Calculated properties

## Ti3MnCu2S8 in R-3m
r2SCAN meta-GGA results
electrons per atom (filled shells, S 3p): 4.7
band centre from the Fermi level (filled shells, S 3p): -3.89 eV

## SrBPO5 in P3121
r2SCAN meta-GGA results
electrons per atom (filled shells, B 2p): 1.1
band centre from the valence band top (filled shells, B 2p): -6.49 eV
electrons per atom (filled shells, P 3p): 1.1
band centre from the valence band top (filled shells, P 3p): -5.50 eV
electrons per atom (filled shells, O 2p): 5.0
band centre from the valence band top (filled shells, O 2p): -3.30 eV

## Cr4Cu3O12 in Im-3
r²SCAN+U results
electrons per atom (filled shells, Cu 3d): 9.1
band centre from the Fermi level (filled shells, Cu 3d): -4.50 eV
electrons per atom (filled shells, Cr 3d): 4.0
band centre from the Fermi level (filled shells, Cr 3d): -3.42 eV
electrons per atom (filled shells, O 2p): 4.9
band centre from the Fermi level (filled shells, O 2p): -3.89 eV

## C15H17N3O in P-1
r²SCAN+rVV10 results
electrons per atom (filled shells, N 2p): 3.7
band centre from the valence band top (filled shells, N 2p): -4.34 eV

## HfTi2Ag in P4/mmm
r2SCAN meta-GGA results
electrons per atom (filled shells, Hf 5d): 3.2
band centre from the Fermi level (filled shells, Hf 5d): -1.52 eV
electrons per atom (filled shells, Ti 3d): 2.9
band centre from the Fermi level (filled shells, Ti 3d): -1.10 eV
electrons per atom (filled shells, Ag 4d): 9.7
band centre from the Fermi level (filled shells, Ag 4d): -5.30 eV

## CaZn3 in Cmcm
r2SCAN meta-GGA results
electrons per atom (filled shells, Zn 3d): 10
band centre from the Fermi level (filled shells, Zn 3d): -7.39 eV

## Pd8Ba2As in Amm2
r2SCAN meta-GGA results
electrons per atom (filled shells, Ba 5p): 6.0
band centre from the Fermi level (filled shells, Ba 5p): -12.92 eV
electrons per atom (filled shells, Pd 4d): 9.4
band centre from the Fermi level (filled shells, Pd 4d): -2.47 eV
electrons per atom (filled shells, As 4s): 1.6
band centre from the Fermi level (filled shells, As 4s): -11.84 eV

## TiKCs2F6 in Immm
r²SCAN+U results
electrons per atom (filled shells, Cs 5p): 5.9
band centre from the valence band top (filled shells, Cs 5p): -9.07 eV
electrons per atom (filled shells, K 3p): 6.0
band centre from the valence band top (filled shells, K 3p): -13.86 eV
electrons per atom (filled shells, Ti 3d): 2.0
band centre from the valence band top (filled shells, Ti 3d): -3.68 eV